Computed values

formula; symmetry; case; functional; remark; result
Rh(111) (clean surface); -; ordered monolayer of the alcohol C18H38O (R-OH → RO* + ½ H2, R = octadecyl); r2SCAN+rVV10 on rev-vdW-DF2 geometries; this kind of calculation missed its lab check; grafting density giving the lowest per-molecule energy (of 4.02, 4.6 and 5.36) 4.02 molecules/nm²
amorphous Si3N4 with 4.3 NH2 and 4.3 NH per nm²; -; reaction N-H* + Hf(NMe2)4 → N-Hf(NMe2)3* + HNMe2 (first ligand exchange), 1.16 nm² cell; rev-vdW-DF2//r2SCAN+rVV10; "r2SCAN+rVV10 missed its lab check on barriers; its edge-sharing tetrahedra may be unusually reactive; one patch of a glass that a learned potential made; the path ends above the lowest product, and the step's own rise may be far lower"; energetic span of the reaction path, desorption included (largest rise from any state to a later one) 0.54 eV
ZnTe; -; germanium incorporated on the zinc sublattice (Ge_Zn), uncharged defects, concentration 1×10^20 cm^-3; PBEsol (partly with r2SCAN force constants) + T-matrix and Boltzmann transport; "the same calculation in r2SCAN missed its lab check; from a small supercell, whose images affect the defect strongly"; "relative decrease in lattice thermal conductivity κ_L at 300 K 67 %; Δ(1/κ) at 300 K 93 m K/kW"
amorphous InGaZnO4 network; -; one Ar atom, site of lowest insertion energy in one supercell, nearest atom of the unperturbed glass 2.09 Å from its center, tightest contact Ar–Zn 2.49 Å; PBE0-D3(BJ) on r2SCAN+rVV10 geometries; "not checked against measurements; a learned potential made the glass; bonds of the glass change"; insertion energy (from the gas phase, negative when bound) 1.39 eV
V_Ga + 2 H near the Al2SiO5/GaN(0001) interface; -; at a depth of 3.5 Å in GaN, measured from interface 1 between its Ga face (0001) and Al2SiO5; hybrid DFT (HSE06); "one site in one model; shallow levels aren't counted; includes a wider rearrangement of the stack"; "equilibrium trap charge state with the Fermi level at E_v of GaN 5 e; lowest-energy charge state with the Fermi level at the GaN CBM -1 e"
NbC; Fm-3m; vacancy-assisted gold migration, substituting for Nb, as a complex with a vacant Nb site; DFT (r2SCAN); -; "Q_B(Au, TS) from Bader charge analysis -0.47 e; magnetic moment of Au at the transition state 0 Bohr magnetons; V_rel (saddle point) 6.8 Å³; shortest Au-C interatomic distance at the saddle point 2.17 angstrom; shortest Au-Nb interatomic distance at the saddle point 2.71 angstrom"
a single Zr adatom on monolayer MoSe2; -; -; transition-state theory on rev-vdW-DF2 with r2SCAN+rVV10's prefactor; "the same calculation in r2SCAN+rVV10 missed its lab check on barriers; a closer site of lower spin may have been missed; the adatom is metastable, as it's lower once it enters or rearranges the surface"; "hopping rate per path in the easiest direction at 25 °C 990 s⁻¹; hopping rate per path in the easiest direction at 100 °C 100000 s⁻¹; hopping rate per path in the easiest direction at 250 °C 1.9e+07 s⁻¹; hopping rate per path in the easiest direction at 400 °C 3.5e+08 s⁻¹"
missing O atom near the interface of noncrystalline SiO2 with the β-Ga2O3(-201) surface; -; 5.1 Å into the amorphous SiO2 from interface 1, total charge 0, reaction: Si-Si + H2O → Si-OH + H-Si; HISS; "one path at one site in one model; an end point may not be fully relaxed; not checked against measurements"; "energy of the initial state with respect to the neutral site plus free H2O 0.36 eV; ΔE_TS vs. neutral site + H2O(g) 1.81 eV; final-state energy relative to the isolated neutral site and gas-phase H2O -1.05 eV"
aqueous hydrolysis of the Si-O bond of SiF2-O in the ring SiF2O(SiH2O)2 (a cluster model of strained SiO2), assisted by H3PO4; -; with 3 extra explicit water molecules and 1 M etchant, via an associative route; PBE0-D3(BJ)/SMD//B3LYP-D4; this method missed its lab check; "Gibbs free energy of the second intermediate (adduct) relative to the separated reactants at 25 °C 30.1 kJ/mol; Gibbs energy of the third activated complex (breaking of the Si-O bond and transfer of H) minus that of the separated reactants at 25 °C 30.0 kJ/mol"
AlN(000-1) covered with H; -; reaction InCH3(g) + H* → InH(CH3)* (insertion in a surface bond) at a surface N atom, θ(H) = 3/4 of atop sites, 1.00 nm² surface cell; r2SCAN+rVV10; -; "Δμ_z per cell at the TS relative to the surface before reaction (z along the outward normal) -0.06 e Å; change in the cell's outward dipole with the products adsorbed, from the surface before the step -0.27 e Å"
COH adsorbed on Al/Ru-terminated RuAl(110); -; -; rev-vdW-DF2; -; "q_Bader(ads) -0.52 e; adsorption-induced work function change at a coverage of one adsorbate per 1.01 nm² -0.24 eV; maximum harmonic vibrational wavenumber of the adsorbate 3493 cm-1"
amorphous In-Zn oxide (In:Zn = 2:1); -; In atom (bonded to 4 O at 2.05 to 2.12 Å), defect-free, quenched sample 8; DFT (r2SCAN); "such values missed their lab check, which had only other elements; a learned potential made the glass"; "¹¹⁵In nuclear quadrupole coupling constant (C_Q) 227 MHz; η (EFG) 0.62"
HN(CH3)2* → N(CH3)2* + H* on the Al-terminated D0₂₃ ZrAl3(110) surface; -; -; RPBE//rev-vdW-DF2; not checked against measurements; energy change of the surface reaction, each species adsorbed on its own -0.47 eV
NbAl3; I4/mmm; vacancy-assisted lanthanum migration, substituting for Al, as a complex with a vacant Al site; optB86b-vdW on r2SCAN geometries; "not checked against measurements; activation energies built on it missed their lab check"; "migration energy in the (001) plane 2.53 eV; upper limit on the migration energy for diffusion in all three dimensions 2.95 eV; highest saddle-point energy for solute jumps, relative to the most stable solute–vacancy pair 2.53 eV"
amorphous Al2O3 film on amorphous InGaZnO4; -; "O atom (bonded to 2 Ga at 1.82 Å and 1 Zn at 1.92 Å; 3.0 Å from the defect's centre; 2.5 Å into the amorphous InGaZnO4 from the interface) at an O vacancy with added S (charge 0; 2.6 Å into the amorphous InGaZnO4 from the interface) in a stack"; HSE06 ΔSCF; "atoms' shifts narrowly missed their lab check; one small model of the interface"; XPS binding-energy shift of O 1s from the same atom's defect-free value -0.11 eV
amorphous Ga-Zn-O with Ga:Zn = 1:1; -; "O atom (bonded to 1 Ga and 2 Zn; 3.49 Å from the defect) at an O vacancy (charge 0; the missing O was bonded to 4 Zn; nearest metals Zn at 1.8 Å, Zn at 1.8 Å, Zn at 1.9 Å, Zn at 3.0 Å and Ga at 3.3 Å)"; LAK on r2SCAN geometries; "such values missed their lab check; a learned potential made the glass"; C_Q (e²qQ/h) of ¹⁷O 3.81 MHz